Q: What does r2SCAN give for NiPtZn<sub>2</sub> [Fm-3m]?
A: The magnetic moment is 0.09 μ_B/atom.

Task: estimate the r2SCAN+rVV10 result for TlInGa2I8 [I-4m2].
Answer: cell volume per atom 44.3 A^3/atom

Q: What does r2SCAN give for HfPd<sub>2</sub>Pt [P4/mmm]?
A: The cell volume per atom is 15.9 A^3/atom.

Q: What does r2SCAN give for TaFeRh2 [P4/mmm]?
A: The μ_0M_s is 0.56 T and the spin polarization at the Fermi level is -68 %.

Task: estimate the HSE06 result for BaFe<sub>2</sub>AsN<sub>2</sub> [P2<sub>1</sub>/m].
Answer: theoretical E<sub>gap</sub> 0.00 eV

Task: estimate the r2SCAN result for Gd4Zr3O12 [P1].
Answer: electron DOS effective mass 3.2 m0, CB effective density of states at 300 K 1.4e+20 cm^-3, energy difference from the first conduction band to the next with the same spin 0.17 eV, ΔE from CBM to opposite-spin CBM 0.01 eV, m<sub>h</sub>* 8.9 m0 and valence-band density-of-states effective mass 8.6 m0

Q: What does r2SCAN shifted to the HSE06 gap give for FrAsP<sub>2</sub>O<sub>8</sub> [P-3]?
A: The long-wavelength refractive index is 1.65, the electronic part of the relative permittivity (ε<sub>el</sub>) is 2.74, the index of refraction n for 589 nm light is 1.67, the long-wavelength birefringence is 0.037, the 589 nm birefringence is 0.042 and the V<sub>d</sub> is 56.

Q: What does r2SCAN+rVV10 give for La<sub>4</sub>Bi<sub>2</sub>PSe [P2/m]?
A: The per-atom electron population of the occupied La(5d) states is 2.0, the per-atom electron population of the occupied La(4f) states is 0.2, the occupied La 4f band center relative to the Fermi level is -1.89 eV, the per-atom electron population of the occupied Bi(6s) states is 1.6, the occupied Bi 6s band center relative to the Fermi level is -10.60 eV and the per-atom electron population of the occupied Bi(6p) states is 3.6.

Task: estimate the r2SCAN result for Sr<sub>3</sub>Au<sub>8</sub>Ga<sub>3</sub> [C2/m].
Answer: average QTAIM atomic volume of Sr 18.0 Å3, average QTAIM atomic volume of Au 25.4 Å3 and average QTAIM atomic volume of Ga 15.4 Å3

Task: estimate the r2SCAN shifted to the HSE06 gap result for Ra3Y2O5Cl2 [I4/mmm].
Answer: E<sub>onset</sub> (direct absorption, α = 1/μm) 5.80 eV, theoretical absorption onset relative to the band gap 0.61 eV, E<sub>onset</sub> (direct absorption, α = 10/μm) 6.22 eV, direct optical absorption coefficient α at λ = 589 nm 0.00 per μm and ideal solar cell efficiency η (thickness L = 0.5 μm, direct absorption) 0.0 %

Task: estimate the r2SCAN+U+rVV10 result for NH4MnPO4·H2O [Pnma].
Answer: formation energy per atom -1.46 eV per atom

Task: estimate the r2SCAN result for Ba<sub>4</sub>Ce<sub>3</sub>O<sub>10</sub> [I4/mmm].
Answer: energy above the ground-state hull 36 meV per atom, cohesive energy (E<sub>coh</sub>) 6.17 eV per atom and volumetric mass density 6.09 g cm⁻³

Q: What does r2SCAN give for MgRhZn2 [P4/mmm]?
A: The per-atom electron population of the occupied Rh(4d) states is 8.9, the occupied Rh 4d band center relative to the Fermi level is -2.45 eV, the per-atom electron population of the occupied Zn(3d) states is 10 and the occupied Zn 3d band center relative to the Fermi level is -7.71 eV.

Q: What does r2SCAN give for Ca<sub>3</sub>Cu<sub>8</sub>Ga<sub>3</sub> [C2/m]?
A: The shortest Cu–Ga distance is 2.44 angstrom, the nearest-neighbour Cu–Cu distance is 2.47 angstrom and the shortest Ca–Cu distance is 2.87 angstrom.

Q: What does r2SCAN give for LaY<sub>2</sub>Ir<sub>7</sub>Cu<sub>2</sub> [R-3m]?
A: The avg. Bader charge (La) is 1.64 e, the avg. Bader charge (Y) is 1.77 e, the avg. Bader charge (Ir) is -0.76 e and the avg. Bader charge (Cu) is 0.08 e.

Task: estimate the r2SCAN+rVV10 result for Ra2SiPo2S2 [P21/m].
Answer: energy above the ground-state hull 2 meV per atom, cohesive energy (E<sub>coh</sub>) 4.19 eV per atom, volumetric mass density 6.62 g cm⁻³ and SOC-corrected formation energy -1.394 eV per atom